Computed values

## CuCoMgO₃ (Pmn2₁)
BEEF-vdW results
remark: doubtful: it includes the strain energy of another functional's geometry
energy of formation: -1.30 eV per atom

## Mn2Ga2Si (P-3m1), (0001) surface, 14.9 Å film
MS-B86bl results
remark: doubtful: it includes the strain energy of another functional's geometry
surface energy: 1.56 J/m²

## Ag2In (I41/amd), (001) surface, 12.6 Å film
HSE06 results
remark: doubtful: it includes the strain energy of another functional's geometry
surface energy: 0.69 J/m²

## InIrZrMg (F4̄3m), Al_In, 1 in 8
r²SCAN results
lattice constant a: 6.576 Å
mean distance from the doped site to its 8 nearest neighbours: 2.774 Å
change in volume per atom: -0.948 %

## MnZrGe, (001)-oriented film, about 14 Å thick (on the ordered crystal's own axes)
LDA results
remark: doubtful
work function: 3.17 eV

## 3R-InAgO₂, Sb_Ag, 1 in 7
r²SCAN results
substitution energy: 0.49 eV

## In₈Pt₃PdZr₄ (I4/mmm)
PET-OMat-S (machine-learned potential) results
transverse speed of sound in a polycrystal: 1.852 km/s
elastic Debye temperature: 228.1 K

## Ga₄AgCuAs₂Te₄ (C222)
PBEsol results
remark: doubtful: it relaxed to a cell whose proportions differ from the given one's by over 8%
energy of formation: -0.24 eV per atom

## Hf8Sn (I4/mmm), (100) surface, 9.5 Å film
r2SCAN+SOC results
remark: doubtful: it includes the strain energy of another functional's geometry
surface energy: 2.17 J/m²

## TaZrHfSe₆ (R3), 2D form, 1 layer
LDA results
work function: 5.25 eV

## PuBr₃ (Cmcm), 2D form, 1 layer
LDA+U results
ionization potential: 7.06 eV

## In₅AgMg₄, (110)-oriented film, about 9 Å thick, with Sn for the outermost In
LDA results
work function: 4.21 eV

## Pd₂AsSe(001) (P2₁/c), 5.7 Å film
AM05 results
remark: doubtful: the average over energy may be far from the value at the Fermi level itself, and can even change the other way
density of states within about 0.2 eV of the Fermi level: 0.580 states/eV per atom

## alpha′-InAg₃, Ga_In, 1 in 8
r²SCAN results
lattice constant a: 4.172 Å
mean distance from the doped site to its 12 nearest neighbours: 2.912 Å
change in volume per atom: -0.919 %

## InYO₃ (Pnma)
r²SCAN results
calculated smallest direct gap: 3.430 eV

## Mo₂Ag₆O₇F₃Cl (P3m1), v_F⁰, 38-atom cell
PBEsol results
remark: doubtful: the result may have an error that comes from the set-up or the analysis
mean outward shift of the defect site's first shell of neighbours: 0.116 Å

## Sn₂Zn₃Pt₂ (P6₃/mmc), Znᵢ⁰, 42-atom cell
WC results
density of states within about 0.4 eV of the Fermi level: 0.255 states/eV per atom

## Y₄SeS₂ (R3̄m)
r²SCAN results
lattice constant a: 3.907 Å
lattice constant c: 38.45 Å

## ordered Co₃Si₀.₅Ge₁.₅ (Cm)
PBEsol results
density of states within about 0.4 eV of the Fermi level: 0.628 states/eV per atom
energy of mixing from Co3Si2 and Co3Ge2 in the P-3m1 structure: 7.425 meV/atom

## Al₂Fe₂La₂C(010) (C2/m), 4.2 Å film
r²SCAN results
calculated band gap: 0.00 eV

## ordered Cd₀.₂₅Zn₀.₇₅Te(112̄0) (R3m), 6.5 Å film
PBEsol results
surface energy: 0.31 J/m²

## Cr₂Hf₃N₅(001) (I4/mmm), 10.9 Å film
PBEsol results
net moment: 0.51 μB per atom

## BiSc₂Se(101̄0) (R3̄m), 4.6 Å film
PET-MAD-S 1.6 (machine-learned potential) results
surface energy: 0.78 J/m²

## ScFe4Si2 (P42/mnm), (001) surface, 3.7 Å film
PBEsol results
work function: 4.75 eV